V3Nb3Ir2 in R32, #155; DFT (LDA) (remark: doubtful: it includes the strain energy of another functional's geometry); formation energy: -0.41 eV per atom
HfZrSe2Te2 in Cm, +3% biaxial strain in the (100) plane; optPBE-vdW; energy relative to the unstrained cell: 13.65 meV/atom; mean in-plane stress, positive in tension: 2.536 GPa
BaYPt2 in Amm2, #38; DFT-PBEsol; density of states within about 0.2 eV of the Fermi level: 0.497 states/eV per atom; mean Fermi velocity: 4.906 10⁵ m/s; shear modulus (Hill average): 21.82 GPa; Young's modulus (Hill average): 56.60 GPa; Drude plasma energy (mean over directions): 3.906 eV; resistivity times mean free path, ρλ (mean over directions): 18.67 10⁻¹⁶ Ω m²
SrCu2Te2 in I4/mmm, #139; DFT-r2SCAN; lowest optical phonon at the zone centre (negative if imaginary): 20.67 cm⁻¹
MnFeNiGa in F-43m, #216; DFT-HSE06 (remark: doubtful: the run may have ended in a false, metastable or unconverged electronic or spin state); largest spin moment on one atom: 4.023 μB
CuAg3 in Pm-3m, #221; WC; lowest optical phonon at the zone centre (negative if imaginary): 122.9 cm⁻¹
K2SrSnTe4 in I-42m, #121; DFT-HSE06; formation energy: -1.06 eV per atom
HfAgCuIn in F-43m, #216; HISS+SOC; density of states within about 0.2 eV of the Fermi level: 0.307 states/eV per atom; mean Fermi velocity: 7.915 10⁵ m/s
In4S4TeSe in Imm2, #44; MACE-MPA-0+D3(BJ) (machine-learned potential); volume: 30.6 Å³ per atom
HfPdNi2Ge2 in P4mm; PET-OMat-S (machine-learned potential); formation energy: -0.48 eV per atom
Bi2Sb2S3Te3 in R-3m, #166, +2.25% [1-100]/[0001] shear strain; rVV10 (remark: without LO-TO splitting); highest zone-center phonon frequency: 227 cm⁻¹
LaLiSTe in R-3m, +1.5% biaxial strain in the (10-10) plane, other dimensions held; DFT (LDA); theoretical smallest direct gap: 2.295 eV
MgHfAg4 in Cmmm, at 6 GPa; DFT-PBEsol; volume: 16.7 Å³ per atom
LiPdP in F-43m, #216, in the CuPdP lattice; vdW-DF-cx; density of states within about 0.2 eV of the Fermi level: 0.510 states/eV per atom; mean Fermi velocity: 7.354 10⁵ m/s
Hf3ZrBi2P2 in P3m1, #156; DFT-PBEsol; bulk modulus: 121 GPa
CdMg3TeSSe2 in Amm2, #38; MGGAC; hole mass (harmonic mean over directions): 0.475 m_e